Calculated properties

At the LC-ωPBE-D3(BJ)/SMD//B3LYP-D4 with no outer waters level, the aqueous conversion of [Al(C2H5O7P2)(OH)(H2O)3]⁻ (octahedral, singlet, ligand bound by 2 phosphoryl O, protonated at alcohol O and phosphoryl O) to [Al(C2H6O7P2)(OH)2(H2O)2]⁻ (octahedral, singlet, ligand bound by 2 phosphoryl O, protonated at alcohol O and phosphoryl O ×2) (balanced by liquid water; ligand, in any protonation state: 1-hydroxyethane-1,1-diphosphonate) (remark: not checked against measurements) shows a standard free energy change ΔG° at 25 °C of 2.4 kJ mol⁻¹.
At the PBEsol level, the band of the O-H stretch of OH bonded to Si (the lower in wavenumber of 2 such; one mode per cell) at the reacting site after the step O-Hf(C5H5)(NMe2)2* → O-HfH(C5H5)(NMe2)* + MeN=CH2 (earlier: HfCp(NMe2)3 binds at O-H and loses NMe2 as HNMe2) on hydroxylated α-cristobalite SiO₂(101) (single silanols, 4.9 OH/nm²) (1.6 nm² supercell) (remark: such values missed their lab check in r2SCAN+rVV10; the product may have lower forms) shows a harm. freq. of 3248 cm^-1.
According to RPBE, Ni₂In₃ (space group P3̄m1, No. 164) (remark: not checked against measurements) has a (ħω_p,a)² of 26.9 eV² and a (ħω_p,c)² of 16.4 eV².
According to r²SCAN, V_C–Ge_C in diamond (carbon) (overall spin moment 1 μB when the defect charge is -1, 0 μB when it is -2) (remark: this method missed its lab check) has a (2-/-) charge transition level above the VBM of 2.38 eV and a (2-/-) charge transition level below the CBM of 1.98 eV.
According to harmonic transition-state theory on rev-vdW-DF2, the surface reaction HCO* → CO* + H* on the Al-terminated γ-TiAl(110) surface (remark: this method missed its lab check on barriers) has a log10 of the forward rate constant in s⁻¹ at 200 °C of 8.9, a log10 of the forward rate constant in s⁻¹ at 300 °C of 9.8, a log10 of the forward rate constant in s⁻¹ at 400 °C of 10.3 and a base-10 logarithm of the per-site reverse rate constant in s⁻¹ at 300 °C and unit coverages of 7.0.
At the optB88-vdW//r²SCAN+rVV10 level, the reaction [C6H6N]* + Hf(OtBu)4 → OtBu* + [C6H6N]Hf(OtBu)3 (Hf(OtBu)4 = tetrakis(tert-butoxo)hafnium) at a full inhibitor layer of aniline (bound by aniline + OH* → C6H6N* + H2O; 4.2 per nm²), less one molecule per cell, on amorphous HfO₂ with 6.7 OH/nm² (1.19 nm² surface unit cell) (remark: not checked against measurements; one patch of a glass that a learned potential made) shows an E(adsorbed products) − E(separated reactants) of 0.24 eV and an E(separated products) − E(separated reactants) of 0.15 eV.
According to DD-PBE0 on HSE06 geometries, P_O in B1 magnesium oxide (charge 0, spin 1/2, about D3d symmetry, nucleus: Mg with 5 O at 1.95 to 2.18 Å and 1 P at 2.31 Å, 2.31 Å from the atom with the most spin, mean of 6 alike) (remark: the isotropic part lacks core polarization) has an A_iso(²⁵Mg) of -4.34 MHz and a ²⁵Mg axial hyperfine parameter b (A∥ = a + 2b) of -0.98 MHz.
According to HSE06, V_O in c-indium oxide (overall spin moment 0 μB when the defect charge is +2, 1 μB when it is +1) (remark: from an extrapolated curve; such barriers missed their lab check, and real ones can be far lower) has an electron capture barrier Eb (classical, CCD, initial charge state q = +2) of 0.07 eV and a Marcus barrier height for electron trapping at the defect with charge +2 of 0.08 eV.